DFT results

Q: What does harmonic transition-state theory on r2SCAN+rVV10//rev-vdW-DF2 give for the reaction HCOOH* → HCOO* + H* on Ru(0001) precovered with 4.9 C2H5 per nm² (1.02 nm² cell) (remark: the same calculation in rev-vdW-DF2 missed its lab check on clean surfaces' barriers; the layer has a lower arrangement that the search missed; the search may have missed a lower arrangement of the layer)?
A: The log10 of the forward rate constant in s⁻¹ (200 °C) is 11.5, the log10 of the forward rate constant in s⁻¹ (300 °C) is 11.8, the log10 of the forward rate constant in s⁻¹ (400 °C) is 12.0 and the log10 of the backward rate constant in s⁻¹ (300 °C, per site at unit coverages) is -0.9.

Task: estimate the harmonic transition-state theory on rev-vdW-DF2 result for the reaction SiCl4* → SiCl3* + Cl* on Rh(100) (remark: this method missed its lab check on barriers; the saddle is mainly another motion than the bond's breaking; further bonds break past the saddle).
Answer: log10 of the forward rate constant in s⁻¹ (200 °C) 11.5, log10 of the forward rate constant in s⁻¹ (300 °C) 11.6, log10 of the forward rate constant in s⁻¹ (400 °C) 11.7, log10 of the backward rate constant in s⁻¹ (300 °C, per site at unit coverages) -7.6 and log10 of the reaction probability per collision from the gas (300 °C) 0.0

Q: What does harmonic transition-state theory on rev-vdW-DF2 give for CH₃OH* → CH₃O* + H* on Ir(111) at an hfac precoverage of 1.9 nm⁻² (1.61 nm² cell, hfac: hexafluoroacetylacetonate) (remark: this method missed its lab check on clean surfaces' barriers; the barrier may be too high, as the path starts above the reactants' lowest state)?
A: The log10 of the forward rate constant in s⁻¹ (200 °C) is 3.8, the log10 of the forward rate constant in s⁻¹ (300 °C) is 5.3, the log10 of the forward rate constant in s⁻¹ (400 °C) is 6.4 and the log10 of the backward rate constant in s⁻¹ (300 °C, per site at unit coverages) is 7.5.

Task: estimate the harmonic transition-state theory on optB88-vdW//rev-vdW-DF2 result for the reaction Si2Cl6* → SiCl2SiCl3* + Cl* on Si-terminated C54-TiSi2(111) precovered with 3.3 (Cp) per nm² (1.82 nm² cell) (remark: the same calculation in rev-vdW-DF2 missed its lab check on clean surfaces' barriers; the barrier may be too high, as the path starts above the reactants' lowest state; the barrier may be too low, as DFT didn't follow the whole path; may be too fast, as any rise to the separated fragments isn't counted).
Answer: log10 of the forward rate constant in s⁻¹ (200 °C) -1.4, log10 of the forward rate constant in s⁻¹ (300 °C) 1.1, log10 of the forward rate constant in s⁻¹ (400 °C) 2.9 and log10 of the reaction probability per collision from the gas (300 °C, if the layer doesn't block it) -9.2

Q: What does harmonic transition-state theory on optB88-vdW//rev-vdW-DF2 give for Al(N(CH₃)₂)F* → Al(N(CH₃)₂)* + F* on the Al/Ru-terminated RuAl(110) surface (remark: the same calculation in rev-vdW-DF2 missed its lab check on barriers)?
A: The log10 of the forward rate constant in s⁻¹ (200 °C) is 4.3, the log10 of the forward rate constant in s⁻¹ (300 °C) is 5.9, the log10 of the forward rate constant in s⁻¹ (400 °C) is 7.1 and the log10 of the backward rate constant in s⁻¹ (300 °C, per site at unit coverages) is 12.7.

Q: What does harmonic transition-state theory on optB88-vdW//rev-vdW-DF2 give for the reaction N2O* → NO* + N* on Mo(110) precovered with 2.7 CH2CHCH2 per nm² (1.12 nm² cell) (remark: the same calculation in rev-vdW-DF2 missed its lab check on clean surfaces' barriers; an adsorbed state may be short-lived; it may split as it lands)?
A: The log10 of the forward rate constant in s⁻¹ (200 °C) is 7.6, the log10 of the forward rate constant in s⁻¹ (300 °C) is 8.5 and the log10 of the forward rate constant in s⁻¹ (400 °C) is 9.2.

Q: What does harmonic transition-state theory on r2SCAN+rVV10//rev-vdW-DF2 give for Al(CH₃CH(CH₂)CH₃)F₂(ad) dissociation to Al(CH₃CH(CH₂)CH₃)F(ad) + F(ad) over NiAl(100) (Al termination) (remark: the same calculation in rev-vdW-DF2 missed its lab check on barriers)?
A: The log10 of the forward rate constant in s⁻¹ (200 °C) is 7.5, the log10 of the forward rate constant in s⁻¹ (300 °C) is 8.5, the log10 of the forward rate constant in s⁻¹ (400 °C) is 9.2, the log10 of the backward rate constant in s⁻¹ (300 °C, per site at unit coverages) is 9.0 and the log10 of the reaction probability per collision from the gas (300 °C) is 0.0.

Task: estimate the harmonic transition-state theory on rev-vdW-DF2 result for the dissociation of adsorbed PF₃ into adsorbed PF₂ and F on Mo/Si-terminated tetragonal MoSi₂(110) (remark: this method missed its lab check on barriers).
Answer: log10 of the forward rate constant in s⁻¹ (200 °C) 4.6, log10 of the forward rate constant in s⁻¹ (300 °C) 6.0, log10 of the forward rate constant in s⁻¹ (400 °C) 6.9, log10 of the backward rate constant in s⁻¹ (300 °C, per site at unit coverages) 8.0 and log10 of the reaction probability per collision from the gas (300 °C) 0.0

Task: estimate the harmonic transition-state theory on r2SCAN+rVV10//rev-vdW-DF2 result for CCHCHCHCCHCHC(ads) → CHCHCCHCHCHC(ads) + C(ads) on Pt(111) (remark: the same calculation in rev-vdW-DF2 missed its lab check on barriers).
Answer: log10 of the forward rate constant in s⁻¹ (200 °C) -1.4, log10 of the forward rate constant in s⁻¹ (300 °C) 1.0, log10 of the forward rate constant in s⁻¹ (400 °C) 2.8 and log10 of the backward rate constant in s⁻¹ (300 °C, per site at unit coverages) -2.6

Q: What does harmonic transition-state theory on rev-vdW-DF2 give for Si₃H₈* + Cl* → SiH₃SiH₂SiH₂* + HCl* on Si-terminated CoSi₂(111) with a Cl precoverage of 9.0 per nm² (1.12 nm² cell) (remark: this method missed its lab check on clean surfaces' barriers; the surface itself rearranges; the layer rearranges into a higher form than its reference, and a lower one may exist; the barrier may be too high, as the path starts above the reactants' lowest state; may include a further rebuilding of the surface; a lower path may have been missed; only an estimate, as no saddle converged)?
A: The log10 of the forward rate constant in s⁻¹ (200 °C, per site at unit coverages) is -22.4, the log10 of the forward rate constant in s⁻¹ (300 °C, per site at unit coverages) is -16.6, the log10 of the forward rate constant in s⁻¹ (400 °C, per site at unit coverages) is -12.4 and the log10 of the backward rate constant in s⁻¹ (300 °C, per site at unit coverages) is -11.8.

Task: estimate the harmonic transition-state theory on rev-vdW-DF2 result for Al(CH₃)Br* → AlBr* + CH₃* on D0₂₃ ZrAl₃(110) (Al-terminated) (remark: this method missed its lab check on barriers).
Answer: log10 of the forward rate constant in s⁻¹ (200 °C) 7.7, log10 of the forward rate constant in s⁻¹ (300 °C) 8.5, log10 of the forward rate constant in s⁻¹ (400 °C) 9.0 and log10 of the backward rate constant in s⁻¹ (300 °C, per site at unit coverages) 12.0

Q: What does harmonic transition-state theory on r2SCAN+rVV10//rev-vdW-DF2 give for the reaction CH3CHCHC* → CH3CCHC* + H* on Al-terminated Ni2Al3(10-11) (remark: the same calculation in rev-vdW-DF2 missed its lab check on barriers)?
A: The log10 of the forward rate constant in s⁻¹ (200 °C) is 2.7, the log10 of the forward rate constant in s⁻¹ (300 °C) is 4.4, the log10 of the forward rate constant in s⁻¹ (400 °C) is 5.6 and the log10 of the backward rate constant in s⁻¹ (300 °C, per site at unit coverages) is 3.4.

Task: estimate the harmonic transition-state theory on r2SCAN+rVV10//rev-vdW-DF2 result for CH₃CHCHC* → CH₃CCHC* + H*, Al/Cu-terminated θ-CuAl₂(101) (remark: the same calculation in rev-vdW-DF2 missed its lab check on barriers; the surface itself rearranges).
Answer: log10 of the forward rate constant in s⁻¹ (200 °C) 3.1, log10 of the forward rate constant in s⁻¹ (300 °C) 4.9, log10 of the forward rate constant in s⁻¹ (400 °C) 6.2 and log10 of the backward rate constant in s⁻¹ (300 °C, per site at unit coverages) 3.6

Task: estimate the harmonic transition-state theory on r2SCAN+rVV10//rev-vdW-DF2 result for the reaction Hf(MeCp)N* → HfN* + (MeCp)* on Hf/N-terminated HfN(100) (remark: the same calculation in rev-vdW-DF2 missed its lab check on barriers; DFT didn't follow the whole path).
Answer: log10 of the forward rate constant in s⁻¹ (200 °C) 0.9, log10 of the forward rate constant in s⁻¹ (300 °C) 2.9, log10 of the forward rate constant in s⁻¹ (400 °C) 4.3 and log10 of the backward rate constant in s⁻¹ (300 °C, per site at unit coverages) 8.0

Q: What does harmonic transition-state theory on RPBE//rev-vdW-DF2 give for the transfer of one hydrogen atom from SiH₂Cl₂* to the surface, leaving SiHCl₂*, on NiSi(111) (Ni/Si-terminated, 8.6 preadsorbed CO/nm²) (1.16 nm² cell) (remark: the surface itself rearranges; the barrier may be too high, as the path starts above the reactants' lowest state; the reactant is unbound in this method, so this means little)?
A: The log10 of the forward rate constant in s⁻¹ (200 °C) is -8.3, the log10 of the forward rate constant in s⁻¹ (300 °C) is -4.8 and the log10 of the forward rate constant in s⁻¹ (400 °C) is -2.4.